DFT results

Task: estimate the r²SCAN+rVV10 result for BaSrMgTe3 (Pnma).
Answer: electron effective mass along b 0.28 m_e, a-axis electron effective mass 0.44 m_e and me* along c 0.67 m_e

Task: estimate the r²SCAN+rVV10 result for Pb5MnS6 (C2/m).
Answer: effective electron mass at 13° to the a* axis 0.21 m_e, effective mass mn* for electrons 13° away from the c axis 0.25 m_e and electron effective mass along b 0.31 m_e